{"formula": "CuNiO(PO4)", "sg": "C2/c", "xc": "DFT (r2SCAN)", "maximum local magnetic moment [μB]": 1.61, "saturation magnetization [T]": 0.00, "energy of the lowest non-ferromagnetic order relative to the ferromagnetic state [meV per magnetic atom]": -33}
{"formula": "U2Fe3Si", "sg": "P63/mmc", "xc": "DFT (r2SCAN)", "maximum local magnetic moment [μB]": 2.17, "saturation magnetization [T]": 0.19, "absolute spin polarisation at the Fermi level [%]": 48}
{"formula": "CrMnP", "sg": "P-62m", "xc": "DFT (PBE)", "magnetic moment per atom [μB per atom]": 0.85}
{"formula": "Sillén X1 phase BaBiO2Br", "xc": "hybrid DFT (HSE06)", "computed smallest direct band-gap energy Eg,dir [eV]": 4.28}
{"formula": "LaAgBi2", "sg": "P4/nmm, #129", "xc": "r2SCAN+rVV10", "mass density [g cm⁻³]": 9.83, "atomisation energy per atom [eV per atom]": 3.82, "electronic DOS g(EF) [per eV per atom]": 0.317}
{"formula": "Ba2AgO3Br", "sg": "Cmcm, #63", "xc": "DFT (r2SCAN)", "mass density [g cm⁻³]": 5.26, "decomposition energy (negative if stable) [meV/atom]": 60, "atomisation energy per atom [eV per atom]": 4.28}
{"formula": "Bi2CuBr3", "sg": "C2/m, #12", "xc": "vdW-DF-cx", "magnetic moment per atom [μB per atom]": 0.00}
{"formula": "ScWO4", "sg": "P-1", "xc": "DFT (r2SCAN)", "magnetic moment per atom [μB per atom]": 0.00}
{"formula": "Tl2Ra2O5", "sg": "Cc, #9", "xc": "DFT (r2SCAN)", "E_form [eV per atom]": -1.70}
{"formula": "CoB2O4", "sg": "C2/c, #15", "xc": "r2SCAN+U", "mass density [g cm⁻³]": 4.35}
{"formula": "Fe4RuRh3", "sg": "Im-3m", "xc": "DFT (r2SCAN)", "energy of the lowest non-ferromagnetic order relative to the ferromagnetic state [meV per magnetic atom]": 47}
{"formula": "Ir2HfSi", "sg": "Fm-3m, #225", "case": "spin-paired calculation", "xc": "DFT (r2SCAN)", "atomic volume [Å³/atom]": 15.4}
{"formula": "Tl2CdGeTe4", "sg": "I-42m, #121", "xc": "HSEsol", "magnetic moment per atom [μB per atom]": 0.00}
{"formula": "KLuP2S6", "sg": "Fdd2, #43", "case": "gap: HSE06", "xc": "the Bethe-Salpeter equation (on r2SCAN's bands)", "lowest singlet exciton binding energy from the Bethe–Salpeter equation [eV]": 1.109, "E(first bright exciton) − E(S1) [meV]": 272, "energy spacing from the lowest singlet exciton (S1) to the first nondark one [meV]": 0.000, "total oscillator strength of the lowest bright exciton [per nm³]": 0.14, "lowest bright exciton oscillator strength for optimally polarised light [per nm³]": 0.4, "singlet–triplet exchange splitting of the lowest exciton [meV]": 258.3}
{"formula": "DyAu2Si", "sg": "Pnma, #62", "xc": "DFT (r2SCAN)", "remark": "the crystal is unstable", "energy release (−ΔE) on reactive uptake of O2 [eV per molecule]": 10.26}
{"formula": "rhombohedral LaCoO3", "xc": "r2SCAN+U", "current spin polarization along the optimal direction [%]": 0.0, "maximum altermagnetic spin splitting [eV]": 0.00, "mean altermagnetic band splitting [eV]": 0.000, "altermagnetic (AM) stabilisation energy ΔE = min(E_non-AM) − min(EAM) [meV per magnetic atom]": -47.7}
{"formula": "Ca2Al3O6", "sg": "I-43m, #217", "xc": "DFT (r2SCAN)", "computed smallest direct band-gap energy Eg,dir [eV]": 1.62}
{"formula": "LiFeO2", "sg": "Pbcn, #60", "xc": "r2SCAN+U", "atomic volume [Å³/atom]": 8.6}
{"formula": "Fe3Ni4As4", "sg": "C2/m, #12", "xc": "DFT (r2SCAN)", "E_form [eV per atom]": -0.15}
{"formula": "Ni3Fe3O8", "sg": "Cm", "xc": "r2SCAN+U", "mass density [g cm⁻³]": 5.32}
{"formula": "MnV2O7", "sg": "P21/m", "xc": "r2SCAN+U", "E_form [eV per atom]": -2.08}
{"formula": "WMn2Co4Ge", "sg": "P4/mmm, #123", "xc": "DFT (r2SCAN)", "atomic volume [Å³/atom]": 12.2}
{"formula": "Hf3Ti2Ir3", "sg": "P63/mcm, #193", "xc": "DFT (r2SCAN)", "remark": "the magnetic order is undecided", "maximum local magnetic moment [μB]": 0.25, "saturation magnetization [T]": 0.00, "absolute spin polarisation at the Fermi level [%]": 0.0, "energy of the lowest non-ferromagnetic order relative to the ferromagnetic state [meV per magnetic atom]": -2}
{"formula": "TiFe2Si2", "sg": "Pbcm, #57", "xc": "DFT (r2SCAN)", "atomic volume [Å³/atom]": 12.3}